Formula & Symmetry & System & Method & Remark & Result \\
\hline
rhombohedral Hf3Al4B2 & R32, rhombohedral & - & OFR2 & - & density of states within about 0.4 eV of the Fermi level 0.155 states/eV per atom \\
tetragonal Sc3SiO & P4/mbm, tetragonal & - & r2SCAN+rVV10 & - & density of states within about 0.4 eV of the Fermi level 0.560 states/eV per atom \\
orthorhombic WPt & Pmma, orthorhombic & - & PBEsol+SOC & - & density of states within about 0.4 eV of the Fermi level 0.619 states/eV per atom \\
monoclinic AgAlTeSe & Pm, monoclinic & - & r²SCAN & - & density of states within about 0.4 eV of the Fermi level 0.057 states/eV per atom; highest zone-centre vibration of the computed cell 406.4 cm⁻¹; energy of mixing from AgAlTe2 and AgAlSe2 in the Pmn21 structure 17.01 meV/atom \\
tetragonal VCrNi8 & P4/m, tetragonal & - & WC & - & density of states within about 0.4 eV of the Fermi level 1.348 states/eV per atom \\
trigonal LaSc2Al3N6 & P3m1, trigonal & - & PBEsol & - & density of states within about 0.4 eV of the Fermi level 0.214 states/eV per atom \\
orthorhombic ordered NbAs0.125P0.875 & Cmm2, orthorhombic & (010)-plane biaxial strain: +1.6%, cell clamped out of plane & HSE06 & - & density of states within about 0.4 eV of the Fermi level 0.143 states/eV per atom; energy relative to the unstrained cell 11.06 meV/atom; mean in-plane stress, positive in tension 6.729 GPa \\
monoclinic Rh10SnPb & C2/m, monoclinic & uniaxially strained by +1% along [100] & HSE06 & - & density of states within about 0.4 eV of the Fermi level 0.787 states/eV per atom; energy relative to the unstrained cell 0.862 meV/atom; uniaxial stress, positive in tension 1.971 GPa \\
tetragonal Rh2PdAuNi4Ge4 & I4mm, tetragonal & (001)-plane biaxial strain: +1.6%, cell clamped out of plane & PBEsol & - & density of states within about 0.4 eV of the Fermi level 0.340 states/eV per atom; energy relative to the unstrained cell 8.449 meV/atom; mean in-plane stress, positive in tension 6.078 GPa \\
tetragonal Cr2RuIr5 & I4/mmm, tetragonal & - & WC & - & density of states within about 0.4 eV of the Fermi level 0.835 states/eV per atom; spin polarisation near the Fermi level 30.05 %; largest spin moment on one atom 1.535 μB \\
tetragonal Ta8Si3C & P422, tetragonal & - & r²SCAN & - & density of states within about 0.4 eV of the Fermi level 0.491 states/eV per atom \\
tetragonal ordered Ta0.5Nb0.5Co2Al3 & I4/mmm, tetragonal & - & BEEF-vdW & - & density of states within about 0.4 eV of the Fermi level 0.541 states/eV per atom \\
orthorhombic ordered TaMo1.5W0.5 & Cmmm, orthorhombic & - & r2SCAN-L & - & density of states within about 0.4 eV of the Fermi level 0.546 states/eV per atom; energy of mixing from Ta5W and Mo5W in the Cmmm structure -144.3 meV/atom \\
tetragonal MgHf2In3 & P4/mmm, tetragonal & - & r²SCAN & - & density of states within about 0.4 eV of the Fermi level 0.461 states/eV per atom \\
hexagonal ZrW2AlC2 & P63/mmc, hexagonal & lattice fixed to that of ZrTa2AlC2 & r²SCAN & - & density of states within about 0.4 eV of the Fermi level 0.489 states/eV per atom \\
orthorhombic BaMgAl3 & F222, orthorhombic & - & HSE06 & - & density of states within about 0.4 eV of the Fermi level 0.299 states/eV per atom \\
orthorhombic La2Pt4Zn3Ag & C222, orthorhombic & - & r2SCAN+D3(BJ) & - & density of states within about 0.4 eV of the Fermi level 0.407 states/eV per atom; energy of mixing from LaPt2Zn2 and LaPt2Ag2 in the I4/mmm structure 8.108 meV/atom \\
trigonal Hg3Mn3Se4Te2 & P3m1, trigonal & - & HLE17 & not the ground state & density of states within about 0.4 eV of the Fermi level 0.037 states/eV per atom; spin polarisation near the Fermi level 80.60 %; largest spin moment on one atom 4.551 μB \\
monoclinic ordered SrPdAuSi0.5Ge1.5 & C2, monoclinic & - & r²SCAN & - & density of states within about 0.4 eV of the Fermi level 0.420 states/eV per atom; highest zone-centre vibration of the computed cell 295.0 cm⁻¹; energy of mixing from SrPdAuSi2 and SrPdAuGe2 in the I-4m2 structure -3.608 meV/atom \\
Hf2ZrS2Te2Se2 & C2/m & - & HSE03 & - & density of states within about 0.4 eV of the Fermi level 0.132 states/eV per atom \\
La4Pt2Zn3Ag3 & Fmm2 & - & HSE06 & - & density of states within about 0.4 eV of the Fermi level 0.574 states/eV per atom \\
tetragonal HfSc3Ga4Sb4 & I4mm, tetragonal & - & vdW-DF-cx & - & density of states within about 0.4 eV of the Fermi level 0.451 states/eV per atom \\
monoclinic Ti6TaMoGe4 & C2/m, monoclinic & - & HSE06 & - & density of states within about 0.4 eV of the Fermi level 0.571 states/eV per atom \\
tetragonal ordered Sr2Ir2Al0.5Ga0.5Si & I4mm, tetragonal & - & HISS & - & density of states within about 0.4 eV of the Fermi level 0.407 states/eV per atom; highest zone-centre vibration of the computed cell 395.7 cm⁻¹ \\